ZrGeSi4N8 [Pm, no. 6] was studied in PET-OMAD-S (machine-learned potential) (remark: doubtful: the cell and its end members may not have kept one structure), where its energy of mixing from GeSi2N4 and ZrSi2N4 in the P21/m structure equals 40.63 meV/atom.